Calculated properties

According to r2SCAN meta-GGA, ZnAl₂Se₃Te [P1] has a mean electron mass of 0.22 m_e.

According to r2SCAN meta-GGA, Cs₃AgAuCl₂Br₃ [I4mm] has a mean electron mass of 0.44 m_e.

At the DFT-LDA level, RbInC₂O₆ [R3̄] shows a mean electron mass of 0.90 m_e.

At the DFT (PBEsol) level, BeMg₃TeS₃ [R3m] shows a mean electron mass of 0.33 m_e.

According to r2SCAN+D4, Mg₂Cd₂SSe₃ [P3m1] has a mean electron mass of 0.18 m_e.

At the optB86b-vdW level, PtZnSi4N4 [P42/mcm] shows a mean electron mass of 1.54 m_e.

According to r2SCAN+D3(BJ), La4Se3OAt4 [Cm] has a mean electron mass of 1.57 m_e.

According to HISS, Ir₄Bi₄TeSe₃ [R3] has a mean electron mass of 0.51 m_e.

At the MGGAC level, NaLi₂Ag₃C₆ [R32] shows a mean electron mass of 0.39 m_e.

At the MGGAC level, MgGa₂SiSb₄ [I4̄2m] (remark: doubtful) shows a mean electron mass of 0.16 m_e.

At the r2SCAN+D3(BJ)-ATM level, Fr₂AgBiBr₂Cl₄ [I4/mmm] shows a mean electron mass of 0.35 m_e.

According to r2SCAN meta-GGA, K₂Cd₂SSe₂ [C2/m] has a mean electron mass of 0.24 m_e.

According to DFT (PBEsol), CsAsH₂ [Cm] has a mean electron mass of 1.59 m_e.

At the r2SCAN meta-GGA level, Ga₃AlAs₃Sb [R3m] shows a mean electron mass of 0.05 m_e.

At the DFT-LDA level, Mg2CdZn2Se5 [I-4m2] shows a mean electron mass of 0.11 m_e.

According to vdW-DF-cx, CuCNSe [R3m] has a mean electron mass of 0.62 m_e.

According to DFT (PBEsol), MgCu2Se2 [P-3m1] has a mean electron mass of 0.07 m_e.

At the DFT (PBEsol) level, MgInNO [Pmc2₁] shows a mean electron mass of 0.14 m_e.

According to DFT (PBEsol), Pb4SSeTe2 [Pmm2] (remark: doubtful: the gap is so narrow that the bands may be inverted) has a mean electron mass of 0.13 m_e.

At the DFT (PBEsol) level, BaSrAuBi [F-43m] shows a mean electron mass of 0.11 m_e.

According to MS-PBEl, CsNaK2I4 [P2/m] has a mean electron mass of 0.39 m_e.

According to HSE06 hybrid DFT, TlZnInI2Br4 [C2] has a mean electron mass of 0.92 m_e.

According to DFT-LDA, Ca₃Al₂GaSi₂TaO₁₄ [C2] has a mean electron mass of 0.97 m_e.

According to r2SCAN+D3(BJ), CsSiS₃ [P1̄] has a mean electron mass of 0.96 m_e.

At the r2SCAN+rVV10 level, SbPO2F6 [P-1] shows a mean electron mass of 0.93 m_e.

At the DFT (PBEsol) level, Rb2SeI4 [I4/mmm] shows a mean electron mass of 0.46 m_e.

According to r2SCAN meta-GGA, Sr₄SbAs₃H₄ [Cm] has a mean electron mass of 0.45 m_e.

According to WC, KNaCdTe2 [I-4m2] has a mean electron mass of 0.13 m_e.

At the r2SCAN meta-GGA level, LiCa2NS [P4/mmm] shows a mean electron mass of 0.41 m_e.

According to rev-vdW-DF2, Ga₂Al₂As₃Sb [C2] has a mean electron mass of 0.05 m_e.

At the DFT-LDA level, GaPSSe₃ [P1] shows a mean electron mass of 0.59 m_e.

According to PBEsol+D3(BJ), Sb₄Te₄I₃Cl [Cm] has a mean electron mass of 0.19 m_e.